Simulation summary

1. Pd3NiGe8 (C2): r2SCAN calculated energy band gap 0.0 eV
2. SnGe5SeTe5 (Pm), Ga substituting for Sn, 1 in 4: SevenNet-l3i5 (machine-learned potential) ΔE_sub 0.2 eV
3. Hf3Zr6N (Cmc21), C substituting for N, 1 in 4: r2SCAN density of electronic states g(E) within roughly 0.4 eV on either side of the Fermi level 0.745 states/eV per atom
4. cubic Ta2MnFe (Fm-3m): PBEsol B_0 250 GPa
5. tetragonal Ba2UMnS2O4 (I4/mmm): HSE06 calculated energy band gap 2.5 eV
6. LiNbO2 (P63/mmc), Ag substituting for Nb, 1 in 8: r2SCAN+rVV10 ΔE_sub 6.5 eV
7. orthorhombic AuAg (Pmma): HSE06 (remark: doubtful: it includes the strain energy of another functional's geometry) ΔH_f -0.1 eV/atom; vs experimental value: Ag0.5Au0.5 (alloy, Fm-3m): formation enthalpy -0.0412 eV/atom (solid solution)
8. β1-trinickel silicide: MACE-MPA-0 (machine-learned potential) Hill-averaged shear modulus G_H 96.78 GPa, polycrystalline Young's modulus (Hill) 251.7 GPa, c11 292.1 GPa, c12 169.2 GPa, c44 131.2 GPa, Hill-averaged Poisson ratio 0.300; vs experimental value: Young's modulus 139.3 GPa